First-principles data

At the GGA-PBEsol level, Zr3VO (Cmcm) (no spin) shows a mean atomic volume of 16.5 Å3/atom.
According to r²SCAN, Fe2CoPt3 (Cmmm) (at 20 GPa) has a mean atomic volume of 12.8 Å3/atom.
According to MACE-MPA-0 (machine-learned potential), RbScGaF7 (Amm2) (-2.4% uniaxial strain along [001]) has a mean atomic volume of 13.9 Å3/atom.
According to GGA-PBEsol, Pb2SnZnS4 (Pm) has a mean atomic volume of 26.9 Å3/atom.
According to SevenNet-0 (machine-learned potential), Mn3NbFe2 (P4/mmm) (remark: doubtful: it relaxed to a cell whose proportions differ from the given one's by over 8%) has a mean atomic volume of 12.2 Å3/atom.
According to HSE03, Ca3ScPt4 (P4/mmm) has a mean atomic volume of 20.3 Å3/atom.
At the r²SCAN level, In3AlNAs3 (P3m1) shows a mean atomic volume of 23.6 Å3/atom.
At the SevenNet-0 (machine-learned potential) level, HfTiO4 (Pc) shows a mean atomic volume of 11.0 Å3/atom.
At the PET-MAD-S 1.6 (machine-learned potential) level, Cu9NTe3 (Pm-3m) shows a mean atomic volume of 15.8 Å3/atom.
According to r²SCAN, CsNa2Au3Sb2 (R-3m) has a mean atomic volume of 28.7 Å3/atom.
At the MACE-MPA-0 (machine-learned potential) level, Ca2Ni2GaSn3 (Cm) (at 0.5 GPa) shows a mean atomic volume of 20.8 Å3/atom.
According to HSE06+D3, AsOFCl2 (P21/c) (at 1 GPa) has a mean atomic volume of 22.0 Å3/atom.